BeMnS2 (I-42d, no. 122) | DSH | calculated bandgap: 4.31 eV